Simulation summary

When Ir(111) deposited on In(001) is calculated with r2SCAN+rVV10, the interface separation energy is 3.16 J/m^2, the minimum interfacial distance is 2.67 angstrom and the contact potential difference Φ(Ir) − Φ(In) is 1.50 eV.
When Fm-3m Al(100) on Im-3m Li(110), fit 4 is calculated with r2SCAN+rVV10, the interface separation energy is 1.92 J/m^2, the minimum interfacial distance is 2.76 angstrom and the contact potential difference Φ(Al) − Φ(Li) is 1.15 eV.
We ran r2SCAN+rVV10 on TiSi(001) deposited on HgCdTe2(100) [zincblende (110)] (remark: this method failed a lab check: work of separation) and found that its interface separation energy is 1.39 J/m^2.
When Pnnm RuP2(010) on Fd-3m Si(111), fit 2 is calculated with r2SCAN+rVV10, the interface separation energy is 2.27 J/m^2, the minimum interfacial distance is 2.29 angstrom and the interface dipole Δ is 0.189 eV.
We ran r2SCAN+rVV10 on WN(0001) deposited on KAlF4(102) (remark: this method failed a lab check: work of separation) and found that its interface separation energy is 0.501 J/m^2.
When Ag(110) deposited on ZnSe(110) is calculated with r2SCAN+rVV10 (remark: this method failed a lab check: work of separation), the interface separation energy is 0.826 J/m^2.
When hexagonal GaN(10-10) deposited on Ba4As2O(001) is calculated with r2SCAN+rVV10, the interface separation energy is 1.70 J/m^2, the minimum interfacial distance is 2.46 angstrom and the interface dipole Δ is 2.27 eV.
When RuO2(110) deposited on WC(10-10), fit 2 is calculated with r2SCAN+rVV10, the interface separation energy is 2.27 J/m^2, the minimum interfacial distance is 1.39 angstrom and the contact potential difference Φ(RuO2) − Φ(WC) is 0.0831 eV.
We ran r2SCAN+rVV10 on ferroelectric orthorhombic HfO2(110) deposited on InP(110) and found that its interface separation energy is 0.867 J/m^2, its minimum interfacial distance is 2.19 angstrom and its interface dipole Δ is -1.13 eV.
When ZrOS(100) deposited on WSe2(0001), fit 2 is calculated with r2SCAN+rVV10, the interface separation energy is 0.612 J/m^2, the minimum interfacial distance is 2.87 angstrom and the interface dipole Δ is 0.0474 eV.
We ran r2SCAN+rVV10 on WSe2(0001) deposited on Ga2AsP(112) [zincblende (110)] and found that its interface separation energy is 0.266 J/m^2, its minimum interfacial distance is 3.51 angstrom and its interface dipole Δ is -0.0503 eV.
We ran r2SCAN+rVV10 on P63/mmc TaS2(0001) on Fm-3m LiI(100) (remark: this method failed a lab check: work of separation) and found that its interface separation energy is 0.232 J/m^2.
We ran r2SCAN+rVV10 on Ag(111) on top of Ti-terminated Ti3SiC2(0001) and found that its work of interfacial separation per unit area is 3.22 J/m^2, its interfacial work of adhesion (bounded above by 2γ of the metal) is 2.48 J/m^2, its equilibrium wetting angle θ_eq is 0 degrees and its metal–substrate distance is 2.43 angstrom.
We ran r2SCAN+rVV10 on Ag(110) deposited on Ba2ZnAs2(110), fit 2 (remark: this method failed a lab check: work of separation) and found that its interface separation energy is 1.21 J/m^2.
When TiSe(10-10) deposited on Ag2SiS3(001) is calculated with r2SCAN+rVV10 (remark: this method failed a lab check: work of separation), the interface separation energy is 0.673 J/m^2.
We ran r2SCAN+rVV10 on ZrTe5(010) deposited on AlAs(111)A (remark: this method failed a lab check: work of separation) and found that its interface separation energy is 0.547 J/m^2.